Computed values

Q: What does hybrid DFT (HSE06) give for HgPbS₂ [P4̄m2]?
A: The calculated band gap is 1.21 eV.

Q: What does DFT-PBEsol give for VMnIrNi [Pmmm] (remark: doubtful)?
A: The calculated band gap is 0.00 eV.

Q: What does hybrid DFT (HSE06) give for BaCuGaGe₂ [I4̄m2]?
A: The calculated band gap is 0.00 eV.

Q: What does DFT (r2SCAN) give for Cl₆CsInKSc [R3]?
A: The calculated band gap is 3.01 eV.

Q: What does hybrid DFT (HSE06) give for BaHgO₂ [P6₃/mmc]?
A: The calculated band gap is 4.01 eV.

Q: What does DD-RSH-CAM give for body-centered cubic F₆Se?
A: The calculated band gap is 13.09 eV.

Q: What does HISS+SOC give for GaInTe [P3m1] (-2% uniaxial strain parallel to [0001])?
A: The calculated band gap is 0.00 eV.

Task: estimate the DSH result for PdSe₃Sn [C2/m].
Answer: calculated band gap 1.72 eV